CaNi₁₀Zn₁₉ in P4/m, no. 83 | r2SCAN meta-GGA | total magnetic moment per atom: 0.00 μ_B/atom
hexagonal Dy₂O₃ | G0W0 from r²SCAN (remark: 4f levels left out) | computed electronic energy gap Eg in the G0W0 approximation: 6.40 eV; vs observed: Dy2O3 (Ia-3): band gap = 4.9 eV
INdO in P4/nmm, no. 129 | r²SCAN+rVV10 | calculated density: 6.26 g cm⁻³ | energy above the lowest-energy combination of other phases: -158 meV atom⁻¹
BrPS₂Zn₄ in Pmn2₁, no. 31 | r2SCAN meta-GGA | calculated density: 4.24 g cm⁻³ | energy above the lowest-energy combination of other phases: 15 meV atom⁻¹ | cohesion energy: 2.82 eV per atom